* A-site-ordered perovskite LaMn3Cr4O12: PBE largest atomic moment 3.19 μB, magnetisation 0.00 T, lead of parallel spins over the best other order -51 meV per magnetic atom
* LiMn(O2)(PO4) (P42/m): HSE06 energy of formation -1.7 eV per atom
* Li4Cd5Se4S3 (I-4m2), no spin: r²SCAN shear modulus 19 GPa, Young's modulus 51 GPa
* CaHF (P4/nmm): r²SCAN density 2.49 g/cm³, energy above competing phases 16 meV/atom, cohesive energy 4.21 eV/atom
* FeS (iron sulfide) (P42/mnm): r²SCAN+rVV10 energy of formation -0.5 eV per atom [experiment: FeS (troilite, α, P-62c): formation enthalpy = -23.9 kcal/mol, or -0.518 eV/atom]
* NaHF2 (R-3m): derived from diffusion Monte Carlo on cohesion (with LDA's fixed nodes, against r²SCAN+rVV10) lowering of the cohesive energy by diffusion Monte Carlo 0.01 eV per atom
* Ca2AlSi2 (calcium aluminum silicide) (Cmcm): r²SCAN bulk modulus 57 GPa
* Ca2Pd6Ge (calcium palladium germanide) (Fm-3m): r²SCAN energy of formation -0.7 eV per atom
* Ba3MnRu2O9 (barium manganese ruthenium oxide) (P-3m1): r²SCAN+U energy of formation -2.3 eV per atom
* Na2Ni3(PO4)2(OH)2 (C2/m): r²SCAN volume 10 Å³ per atom
* RaFeO3 (radium iron oxide) (P-3m1): r²SCAN+U density 7.36 g/cm³, energy above competing phases 48 meV/atom
* normal spinel MnGa2O4: HSE06 narrowing of the HSE06 gap on aligning the spins 0.41 eV, HSE06 gap with parallel spins 2.79 eV
* Na2BaVO4F (I4/mcm): r²SCAN net moment 0.0 μB per atom
* Ca2Eu2Sb2O (I4/mmm): r²SCAN+rVV10 bulk modulus 53 GPa
* Ba2AgWO6 (C2/m): r²SCAN net moment 0.0 μB per atom
* Cu2CrSe4 (copper chromium selenide) (P-42m): r²SCAN+rVV10 energy of formation -0.3 eV per atom